DFT results

Within DFT-r2SCAN, the bound B–vacancy pair, with the vacancy on the Ni site, in cubic NiAl [Pm-3m, No. 221] (B with 8 Al and 6 Ni neighbors, incl. vacancy formation, μ_B from B2H6 with H2 released, μ_Ni from pure Ni) (remark: not checked against measurements) is found to have a solution energy E_sol excluding zero-point energy of 2.86 eV and a dissolution energy including zero-point vibrational energy of 2.47 eV.